Calculated properties

Formula & Space group & System & Functional & Remark & Result \\
\hline
gas-phase dissociation BBr3(NHMe2) → BBr3 + HNMe2 & - & - & CCSD(T)//ωB97X-D3(BJ) & not checked against measurements & bond dissociation energy at 0 K 1.54 eV \\
lone In adatom on stepped Hf(0001) at the B step (triangular microfacet) & - & - & GGA-PBEsol & - & distance to the nearest Hf atom (at the step's foot) 3.03 Å; magnitude of its Hirshfeld spin moment (at the step's foot) 0.00 μB \\
amorphous oxide with a metal composition of In:Ga:Zn = 2:3:1 & - & Ga atom (bonded to 4 O; 2.27 Å from the defect) at an O vacancy (charge +2; the missing O was bonded to 2 Ga and 1 Zn; nearest metals Ga at 1.7 Å, Ga at 2.3 Å, Zn at 2.5 Å, Ga at 3.4 Å and Zn at 3.7 Å) & LAK on r2SCAN geometries & such values missed their lab check; a learned potential made the glass; includes a lasting rearrangement of the glass & quadrupole coupling C_Q of ⁷¹Ga -22.0 MHz \\
gas-phase ligand-exchange reaction Al(CH$_3$)$_2$Cl + SiH(CH$_3$)$_3$ → AlH(CH$_3$)Cl + Si(CH$_3$)$_4$ & - & - & transition-state theory with Eckart tunneling on PW6B95-D3(BJ)//ωB97X-D3(BJ) & not checked against measurements & log10 of the rate constant in cm³ molecule⁻¹ s⁻¹ (100 °C, high-pressure limit) -28.2; log10 of the rate constant in cm³ molecule⁻¹ s⁻¹ (200 °C, high-pressure limit) -25.5; log10 of the rate constant in cm³ molecule⁻¹ s⁻¹ (300 °C, high-pressure limit) -23.7; log10 of the rate constant in cm³ molecule⁻¹ s⁻¹ (400 °C, high-pressure limit) -22.5 \\
unsupported (010) nanosheet comprising 6 cationic layers of orthorhombic Pca21-HfO$_2$ & - & polar axis along c, each face with 1 × (2 N substituted for 3 O) per 26 Å² surface cell & LDA on r2SCAN+rVV10 geometries & not checked against measurements; the bare film is only metastable & energy change from the bare film (per 3 O replaced by 2 N, taking up NH3 and giving off H2O, negative if favorable) 5.141 eV \\
iridium & Fm$\bar{3}$m & In solute substituting for Ir at the edge dislocation with Burgers vector 1/2⟨110⟩, 1/2⟨110⟩(111) slip system, dislocation line along ⟨112⟩, one defect every 9.4 Å along the dislocation & GGA-PBEsol & - & distance from In to its nearest atom (in the bulk) 2.75 Å; Löwdin charge of In (in the bulk) -0.74 e \\
V2AlC & P63/mmc & B migration by the interstitial mechanism, in the fastest direction, within the (001) plane & PBEsol + harmonic transition-state theory on rescaled r2SCAN geometries and vibrations & not checked against measurements; most of the impurity would be trapped at vacancies, so a measured diffusivity would be lower & log10 of the diffusivity in m²/s (100 °C) -17.4; log10 of the diffusivity in m²/s (400 °C) -12.7; log10 of the diffusivity in m²/s (800 °C) -10.5; activation energy of diffusion (Arrhenius slope at 400 °C) 0.79 eV; log10 of the diffusion prefactor D0 in m²/s (400 °C) -6.8 \\
adsorbate-free Co(0001) & - & surface Co atom (bonded to 9 Co, and to 2 C and Ru of the adsorbate; 0.1 Å above the adsorbate-free surface's top heavy atom) beside intact adsorbed tricarbonyl(1,3-cyclohexadiene)ruthenium, adsorption density 1.19 nm⁻² & r2SCAN+rVV10 & - & shortest bond length Co-Co 2.41 Å; longest bond length Co-Co 2.59 Å; bond length Co-C (to the adsorbate) 2.06 Å; bond length Co-Ru (to the adsorbate) 2.57 Å \\
germanium (100) surface in the 2×1 reconstruction with one fluorine atom at each end of every dimer & - & etch step (*Ge)GeF3 + HF(g) → *GeH + GeF4(g) (HF breaking the last Ge-Ge back bond; once the site has reacted with 2 F2), periodic slab with a lateral area of 1.28 nm² & r2SCAN+rVV10 & this method missed its lab check on barriers; may include the relief of strain in an etched pit; other bonds change too & reverse barrier (from the adsorbed products) 1.43 eV \\
C & Fd-3m & Al on C's site next to interstitial H, net spin 1 μB at charge -1 and 0 μB at charge -2 & HISS & the pair isn't bound at some charges; such barriers missed their lab check, and real ones can be far lower & classical capture barrier from the configuration-coordinate curves (electron capture at charge -1) 0.09 eV; Marcus capture barrier (electron capture at charge -1) 0.12 eV \\
bare rutile GeO2(110) & - & reaction Ge* + TiCl4(g) → [1 Ti in Ge's place]* + GeCl4(g) at a top Ge atom (originally bonded to 5 O), 1.43 nm² cell & r2SCAN+rVV10 & not checked against measurements; sensitive to the slab's thickness & reaction energy of the conversion -0.57 eV \\
monoclinic gallium sesquioxide & - & calcium substituting for gallium next to an oxygen-site vacancy (Ca$_{\mathrm{Ga}}$–V$_{\mathrm{O}}$), Ga site with 4 O neighbours at a mean 1.84 Å and O site with 3 Ga neighbours at a mean 1.91 Å, magnetic moment 2 μ_B at q = +3 and 1 μ_B at q = +2 & HSE & the carrier changes its orbital on the way; the host also self-traps holes; such barriers missed their lab check, and real ones can be far lower & classical capture barrier from the configuration-coordinate curves (hole capture at charge +2) 0.18 eV \\